First-principles data

An In atom (neighbours O at 2.00, 2.01, 2.20, 2.21 and 2.39 Å; nearest metal Zn at 3.08 Å; 3.88 Å from the defect) at an O vacancy (charge +2; the missing O was bonded to 2 Ga and 1 Zn; nearest metals Ga at 1.9 Å, Ga at 2.0 Å, Zn at 2.7 Å, Zn at 2.8 Å and Zn at 3.2 Å) in amorphous InGaZnO4 (cooled at 3 K/ps) was studied in HSE06 ΔSCF on r2SCAN geometries (remark: not checked against measurements; a learned potential made the glass; without the cell's charged background, about 0.2 eV higher per unit of positive charge), where its In 3d BE shift vs. mean In BE of the defect-free film equals 0.27 eV.

Within r2SCAN ΔSCF, the nearest metal to an H on metal at an O vacancy holding one H (charge -1; with two electrons trapped on metals) in amorphous In-Ga-Zn oxide (In:Ga:Zn = 3:2:1) (remark: not checked against measurements; a learned potential made the glass; without the cell's charged background, about 0.2 eV higher per unit of positive charge; most sites may ionize in a larger cell; some sites include a lasting rearrangement of the glass; most sites are probably less stable than at charge +1) is found to have an In 3d core-level shift (CLS) averaged over 4 In sites and referenced to the mean In binding energy in the defect-free film of 0.02 eV, a minimum In 3d core-level binding-energy shift over 4 In sites (relative to the In mean in the defect-free film) of -0.24 eV and an In 3d BE shift vs. the defect-free film's In mean (highest of 4 sites occupied by In) of 0.55 eV.

An In atom (with a share of the trapped electrons; neighbours O at 2.07, 2.12, 2.20, 2.39 and 2.51 Å; nearest metal In at 2.87 Å; 1.84 Å from the defect) at an O vacancy (charge 0; the missing O was bonded to 4 In; nearest metals In at 1.6 Å, In at 1.8 Å, In at 2.2 Å, In at 2.5 Å and In at 3.6 Å) in In2O3 in the amorphous phase was studied in HSE06 ΔSCF on r2SCAN geometries (remark: not checked against measurements; a learned potential made the glass), where its In 3d BE shift vs. mean In BE of the defect-free film equals -0.28 eV.

Within HSE06 ΔSCF on r2SCAN geometries, an In atom (with a share of the trapped electrons; neighbours O at 2.11, 2.23, 2.27 and 2.46 Å; nearest metal Ga at 2.66 Å; 4.24 Å from the defect) at interstitial H (charge -1; as a hydroxyl; nearest metals Ga at 2.4 Å, Ga at 2.5 Å, Ga at 2.9 Å, In at 3.1 Å and Ga at 3.3 Å) in a-In–Ga–Zn–O with cation ratio In:Ga:Zn = 1:4:1 (remark: not checked against measurements; a learned potential made the glass; metals trap two of the electrons, and in HSE06 such forms are almost never as stable as charge +1; without the cell's charged background, about 0.2 eV higher per unit of positive charge) is found to have an In 3d BE shift vs. mean In BE of the defect-free film of -0.86 eV.

Within LAK ΔSCF on r2SCAN geometries, the nearest metal to an H on metal at an O vacancy holding one H (charge -1; with two electrons trapped on metals) in a-In–Ga–Zn–O with cation ratio In:Ga:Zn = 10:1:1 (remark: not checked against measurements; a learned potential made the glass; without the cell's charged background, about 0.2 eV higher per unit of positive charge; most sites may ionize in a larger cell; some sites include a lasting rearrangement of the glass; most sites are probably less stable than at charge +1) is found to have an In 3d core-level shift (CLS) averaged over 7 In sites and referenced to the mean In binding energy in the defect-free film of 0.14 eV, a minimum In 3d core-level binding-energy shift over 7 In sites (relative to the In mean in the defect-free film) of -0.02 eV and an In 3d BE shift vs. the defect-free film's In mean (highest of 7 sites occupied by In) of 0.37 eV.

Within HSE06 ΔSCF on r2SCAN geometries, an In atom (with a share of the trapped electrons; neighbours O at 2.12, 2.14, 2.22, 2.31 and 2.52 Å; nearest metal Ga at 2.60 Å; 4.31 Å from the defect) at interstitial H (charge -1; as a hydroxyl; nearest metals Ga at 2.4 Å, In at 2.5 Å, Ga at 2.8 Å, Ga at 2.9 Å and In at 3.0 Å) in a-In–Ga–Zn–O with cation ratio In:Ga:Zn = 1:2:1 (remark: not checked against measurements; a learned potential made the glass; it may ionize in a larger cell; metals trap two of the electrons, and in HSE06 such forms are almost never as stable as charge +1; includes a lasting rearrangement of the glass; without the cell's charged background, about 0.2 eV higher per unit of positive charge) is found to have an In 3d BE shift vs. mean In BE of the defect-free film of -1.03 eV.

Within HSE06 ΔSCF on r2SCAN geometries, an In atom (neighbours O at 2.01, 2.09, 2.20, 2.23 and 2.26 Å; nearest metal Ga at 3.04 Å) in amorphous In-Ga oxide (In:Ga = 1:2) (defect-free, quenched sample 2) (remark: not checked against measurements; a learned potential made the glass) is found to have an In 3d BE shift vs. mean In BE of the defect-free film of 0.39 eV.

An In atom (with a share of the trapped electrons; neighbours O at 2.10, 2.25 and 2.25 Å; nearest metal Zn at 2.67 Å; 2.65 Å from the defect) at interstitial H (charge -1; as a hydroxyl; nearest metals Zn at 2.5 Å, In at 2.5 Å, In at 2.5 Å, In at 2.7 Å and Zn at 2.9 Å) in a-In–Ga–Zn–O with cation ratio In:Ga:Zn = 4:2:3 was studied in HSE06 ΔSCF on r2SCAN geometries (remark: not checked against measurements; a learned potential made the glass; it may ionize in a larger cell; metals trap two of the electrons, and in HSE06 such forms are almost never as stable as charge +1; without the cell's charged background, about 0.2 eV higher per unit of positive charge), where its In 3d BE shift vs. mean In BE of the defect-free film equals -0.56 eV.